GaN (gallium mononitride), N interstitial adjacent to Ga-site Sc (N_i–Sc_Ga), charge +1, spin 1, about Cs symmetry, nucleus: N with 1 N at 1.26 Å, 1 Ga at 1.93 Å and 1 Sc at 2.12 Å, part of the defect and with the most spin; HSE06; integrated p spin density inside the atomic PAW sphere: 0.568 electrons
cubic yttrium sesquioxide (Ia-3), Y vacancy adjacent to O-site N (V_Y–N_O), charge -1, spin 1/2, on the Y site with 6 O at a mean 2.28 Å, about C1 symmetry, nucleus: O with 4 Y at 2.26 to 2.34 Å, 2.89 Å from the atom with the most spin; HSE06 (remark: this charge is never the stable one); integrated p spin density inside the atomic PAW sphere: 0.017 electrons
alpha-quartz SiO2 (P3221), Sn on Si's site next to interstitial Cu, charge +2, spin 1/2, about C1 symmetry, nucleus: O with 1 Si at 1.67 Å, 1 Cu at 1.87 Å and 1 Sn at 2.00 Å, 1.87 Å from the atom with the most spin; HSE06; integrated p spin density inside the atomic PAW sphere: 0.049 electrons
MgO (magnesium monoxide), Mg-site Na adjacent to O-site N (Na_Mg–N_O), charge +3, spin 1/2, about C1 symmetry, nucleus: O with 1 N at 1.36 Å, 3 Mg at 2.12 to 2.34 Å and 1 Na at 2.21 Å, 1.36 Å from the atom with the most spin; HSE06; integrated p spin density inside the atomic PAW sphere: 0.129 electrons
AlN (aluminium nitride), Al-site Zn adjacent to Al-site Si (Zn_Al–Si_Al), charge +1, spin 1/2, about C1 symmetry, nucleus: N with 3 Al at 1.90 to 1.91 Å and 1 Zn at 2.22 Å, with the most spin; HSE06; integrated p spin density inside the atomic PAW sphere: 0.408 electrons
α-aluminum(III) oxide (R-3c), Al-site Zn adjacent to Al-site Hf (Zn_Al–Hf_Al), charge +1, spin 1/2, about C1 symmetry, nucleus: O with 3 Al at 1.82 to 1.94 Å and 1 Zn at 1.92 Å, 3.09 Å from the atom with the most spin; HSE06 (remark: HSE06, which gave the structure, may spread the hole too far); integrated p spin density inside the atomic PAW sphere: 0.059 electrons
beta-Ga2O3 (C2/m), Li on Ga's site next to Sn on Ga's site, charge +1, spin 1, on the Ga site with 4 O at a mean 1.84 Å and the Ga site with 6 O at a mean 2.00 Å, about Cs symmetry, nucleus: O with 2 Ga at 1.89 to 2.01 Å and 1 Li at 1.93 Å, with the most spin, mean of 2 alike; HSE06; integrated p spin density inside the atomic PAW sphere: 0.675 electrons
cubic diindium trioxide, interstitial F atom adjacent to In-site Mg (F_i–Mg_In), charge -1, spin 1/2, on the In site with 6 O at a mean 2.18 Å, about C1 symmetry, nucleus: O with 1 Mg at 2.01 Å and 2 In at 2.18 to 2.26 Å, with the most spin; HSE06 (remark: a lower, rearranged state exists); integrated p spin density inside the atomic PAW sphere: 0.707 electrons